* Zn₂SeS [P4̄m2]: the study of doping limits (r2SCAN+rVV10, against HSE06's band edges) p-type doping limit above the valence-band top -0.46 eV, n-type doping limit below the conduction-band bottom 0.03 eV, higher doping limit 0.03 eV
* Sr₂MgO₂Te [P4/mmm]: the study of doping limits (r2SCAN+rVV10, against HSE06's band edges) p-type doping limit above the valence-band top -0.41 eV, n-type doping limit below the conduction-band bottom -0.97 eV
* Ba₃O(O₂)₂ [I4mm]: the study of doping limits (r2SCAN, against HSE06's band edges) p-type doping limit above the valence-band top 0.24 eV
* InGa₂O₄F [R3̄m]: the study of doping limits (r2SCAN+rVV10, against HSE06's band edges) p-type doping limit above the valence-band top 2.11 eV, n-type doping limit below the conduction-band bottom -1.44 eV
* wurtzite-derived Mg2SbN3 [Cmc21]: the study of doping limits (r2SCAN, against HSE06's band edges) p-type doping limit above the valence-band top 0.89 eV, n-type doping limit below the conduction-band bottom -0.63 eV
* GeSi2 [Pbam]: the study of doping limits (r2SCAN+rVV10, against HSE06's band edges) p-type doping limit above the valence-band top -0.81 eV, n-type doping limit below the conduction-band bottom -0.55 eV
* BaSr2Ti2O7 [I4/mmm]: the study of doping limits (r2SCAN, against HSE06's band edges) p-type doping limit above the valence-band top 1.20 eV, n-type doping limit below the conduction-band bottom -1.22 eV
* 4H-silicon carbide: the study of doping limits (r2SCAN, against HSE06's band edges) p-type doping limit above the valence-band top -0.67 eV, n-type doping limit below the conduction-band bottom -1.26 eV
* LiCuCdGeS4 [I-4]: the study of doping limits (r2SCAN, against HSE06's band edges) p-type doping limit above the valence-band top 0.81 eV, n-type doping limit below the conduction-band bottom 0.88 eV, lower doping limit 0.81 eV
* BaGaAlSe₄ [I222]: the study of doping limits (r2SCAN, against HSE06's band edges) p-type doping limit above the valence-band top 0.64 eV, n-type doping limit below the conduction-band bottom 0.44 eV
* KTl4In5Se10 [I4/mcm]: the study of doping limits (r2SCAN+rVV10, against HSE06's band edges) p-type doping limit above the valence-band top -0.65 eV, n-type doping limit below the conduction-band bottom -0.01 eV
* InGa₃Te₄ [Pm]: the study of doping limits (r2SCAN+rVV10, against HSE06's band edges) p-type doping limit above the valence-band top -0.39 eV, n-type doping limit below the conduction-band bottom 0.12 eV
* cadmium metagermanate ilmenite: the study of doping limits (r2SCAN, against HSE06's band edges) p-type doping limit above the valence-band top 1.36 eV, n-type doping limit below the conduction-band bottom -0.69 eV
* β-gallium(III) selenide [Cc]: the study of doping limits (r2SCAN+rVV10, against HSE06's band edges) p-type doping limit above the valence-band top -0.08 eV, n-type doping limit below the conduction-band bottom 0.09 eV, lower doping limit -0.08 eV
* LiZn₆Al₁₇Te₃₂ [P4̄]: the study of doping limits (r2SCAN, against HSE06's band edges) p-type doping limit above the valence-band top 0.81 eV, n-type doping limit below the conduction-band bottom 0.99 eV, lower doping limit 0.81 eV
* NaNbSeS [P6̄m2]: the study of doping limits (r2SCAN, against HSE06's band edges) p-type doping limit above the valence-band top -1.48 eV, n-type doping limit below the conduction-band bottom 0.63 eV